| formula | symmetry | system | theory | remark | result |
|---|---|---|---|---|---|
| pristine Ni(111) | - | ordered monolayer of the alkyne C8H6 (R-C≡CH → RCC* + ½ H2, R = phenyl), grafting density 3.85 molecules/nm², 2 per simulation cell | BEEF-vdW on rev-vdW-DF2 geometries | this kind of calculation missed its lab check; such changes were mostly too negative | change in work function after coating (Δφ) -1.16 eV |
| amorphous InGaZnO4 (cooled at 3 K/ps) | - | Zn atom (bonded to 4 O; 2.49 Å from the defect) at an O vacancy holding two H (charge +2; as one H on metal and a hydroxyl; the missing O was bonded to 2 In and 2 Zn; nearest metals In at 2.1 Å, In at 2.1 Å, Zn at 2.2 Å, Zn at 2.5 Å and Ga at 3.4 Å) | r2SCAN | not checked against measurements; a learned potential made the glass; without the cell's charged background, about 0.2 eV higher per unit of positive charge; with the core hole its sign may differ | Zn 1s XPS binding energy shift (initial-state approximation) referenced to the mean of all Zn sites in the defect-free film 0.81 eV; initial-state Zn 1s core-level shift (CLS) from the same atom's binding energy in the pristine structure 0.85 eV |
| splitting of surface-bound HCOOH into surface-bound COOH and H on the iridium (111) surface already carrying 1.2 ethylcyclopentadienyl ligands per square nanometer | - | cell cross-section 1.61 nm^2 | RPBE//rev-vdW-DF2 | - | E$_{a}$,rev (from separately adsorbed products) 1.17 eV |
| amorphous In-Ga-O with In:Ga = 2:1 | - | O atom (bonded to 2 In and 1 Ga; 2.79 Å from the defect) at an O vacancy holding one H (charge +1; as H on metal; the missing O was bonded to 4 In; nearest metals In at 2.1 Å, In at 2.1 Å, In at 2.4 Å, In at 2.5 Å and Ga at 3.4 Å) | HSE06 on r²SCAN geometries | such values missed their lab check; a learned potential made the glass | electric quadrupole coupling constant C_Q of the O-17 nucleus 5.10 MHz |
| IrSi (iridium monosilicide) | Pnma, orthorhombic | vacancy-mediated Rh diffusion, Rh_Si + V_Si start, lowest-energy pair with Rh on the Ir site, axes b < a < c | r2SCAN | - | Q$_{B}$(Rh, TS) from Bader charge analysis -0.33 e; local magnetic moment on Rh in the transition state 0 μB; saddle-point relaxation volume 1.7 Å³; closest Rh-Si contact in the saddle-point configuration 2.24 Å; closest Rh-Ir contact in the saddle-point configuration 2.58 Å |
| zinc-blende gallium arsenide | - | Ru interstitial defect (Ru$_\text{i}$), M$_{tot}$ = 0 μ_B at q = +2, M$_{tot}$ = 1 μ_B at q = +1 | r²SCAN + one-dimensional multiphonon theory with HSE06 coupling | the carrier changes its orbital on the way; other routes probably dominate; such values missed their lab check badly, and real capture can be far faster | σ$_{p}$(T = 300 K) for direct multiphonon capture of a hole at a defect of charge +1 4.1e-19 cm² |
| (101) surface of α-cristobalite SiO$_{2}$ with a single-silanol density of 4.9 nm⁻² | - | surface O atom (bonded to Si, and to Si of the adsorbate; 0.3 Å below the adsorbate-free surface's top heavy atom) beside the adsorbed product of the step O-H* + SiMe(OMe)3 → O-SiMe(OMe)2* + MeOH, θ = 0.61 nm⁻² | r²SCAN ΔSCF on r²SCAN+rVV10 geometries | its lab check passed, but had no case like this; the product may have lower forms | O 1s BE (vs. E$_{vac}$ of the adsorbate-free surface, one-point calibration to experiment) 538.10 eV; binding energy offset of the oxygen 1s photoemission peak from the substrate's own peak 0.13 eV; O 1s initial-state shift vs. the substrate line 0.14 eV; screening component of the substrate-referenced oxygen 1s binding-energy shift -0.01 eV |
| rutile (titanium dioxide) | - | Pt incorporated on the Ti sublattice (PtTi), M$_{tot}$ = 0 μ_B at q = 0, M$_{tot}$ = 1 μ_B at q = -1 | HSE06 | depends on the cell's size; from an extrapolated curve; such barriers missed their lab check, and real ones can be far lower | electron capture barrier E$_{b}$ (classical, CCD, initial charge state q = 0) 0.00 eV; ΔE$_{b}$ for e⁻ capture (Marcus), initial charge state 0 0.01 eV |